InGa7As8 (F-43m) by r2SCAN shifted to the HSE06 gap => linear absorption coefficient (direct transitions, 589 nm) 5.5 per μm, ideal PCE at 0.5 μm absorber thickness (direct transitions only) 29.2 %
Rb2NbPdS4 (Fddd) by r2SCAN+rVV10 shifted to the HSE06 gap => refractive index along the a axis at 589 nm 2.15, refractive index n along [010] at λ = 589 nm 1.73, real part of the refractive index for E ∥ c at 589 nm 1.22
Ni5(TeO3)4Cl2 (C2/c) by r2SCAN+U+rVV10 => electron effective mass m* 18.00 mₑ
TiFeRh6 (P4/mmm) by r²SCAN (remark: metallic, and in good metals electrons carry most of the heat) => B/G ratio 1.90, longitudinal wave velocity 6.23 km s⁻¹, transverse elastic wave velocity v_t 3.47 km s⁻¹, average sound speed v_avg 3.86 km s⁻¹, characteristic Debye temperature Θ 480 K, lower limit of lattice thermal conductivity 1.3 W/mK
Na5GdMo4O16 (I41/a) by r²SCAN => shear modulus 23.5 GPa, tensile modulus 61.6 GPa, Poisson's ratio 0.31, ρ_calc 4.08 g/cm3, bulk modulus B 55.0 GPa, universal elastic anisotropy index 0.19
PtI3Br (Cc) by r2SCAN+rVV10 => shortest Pt–Br distance 2.50 Å, shortest Pt–I distance 2.67 Å
Y3BBi (Pm-3m) by r2SCAN+rVV10 => DOS at E_F with SOC 0.53 per eV per atom
C18H36B20Cu2 (P-1) by r2SCAN+rVV10 => splitting of the top two valence bands 0.06 eV